According to LAK + Landauer transport, the bcc Mo(110) / D022 Al3Ta(112) junction (lowest layer listed first, 12 and 3 surface cells matched, strain within 1%, close-packed rows parallel) (remark: the same calculation in r2SCAN missed its lab check on sharp joins of pure metals; an idealized interface; sensitive to the cell, as the crystal has few channels) has a RA of 6.79 fΩ m², a mean electron reflectivity seen from the lower Mo of 91.6 %, an average electron reflection probability on incidence from the upper Al$_3$Ta of 34.8 % and an area-normalised Landauer conductance, G/A of 0.09314 ×10¹⁵ S/m².